Calculated properties

A Zn atom (bonded to 4 O; 3.92 Å from the defect) at an O vacancy (charge +2; the missing O was bonded to 1 In, 1 Ga and 2 Zn; nearest metals Zn at 1.7 Å, In at 2.3 Å, Ga at 2.5 Å, Zn at 3.1 Å and Zn at 3.3 Å) in amorphous In-Ga-Zn-O (In:Ga:Zn = 1:1:2) was studied in LAK on r2SCAN geometries (remark: such values missed their lab check; a learned potential made the glass; includes a lasting rearrangement of the glass), where its quadrupole coupling C_Q of ⁶⁷Zn equals -14.3 MHz.
A Zn atom (bonded to 5 O at 1.96 to 2.49 Å) in amorphous In-Ga-Zn-O (In:Ga:Zn = 2:1:2) (defect-free, quenched sample 4) was studied in HSE06 on r2SCAN geometries (remark: such values missed their lab check; a learned potential made the glass), where its quadrupole coupling C_Q of ⁶⁷Zn equals -20.8 MHz.
A Zn atom (bonded to 4 O; 3.72 Å from the defect) at interstitial H (charge -1; as H on metal; nearest metals Zn at 1.6 Å, Zn at 1.7 Å, Zn at 2.7 Å, Zn at 2.8 Å and In at 2.8 Å) in amorphous indium zinc oxide with an atomic In:Zn ratio of 1:5 was studied in HSE06 on r2SCAN geometries (remark: such values missed their lab check; a learned potential made the glass; usually not the lowest form at this charge), where its quadrupole coupling C_Q of ⁶⁷Zn equals 21.2 MHz.
Within r2SCAN, a Zn atom (bonded to 4 O at 1.91 to 2.07 Å) in amorphous InGaZnO4 (cooled at 270 K/ps) (defect-free, quenched sample 2) (remark: such values missed their lab check; a learned potential made the glass; the sign means little, as η is near 1) is found to have a quadrupole coupling C_Q of ⁶⁷Zn of 23.3 MHz and a field-gradient asymmetry η of 0.98.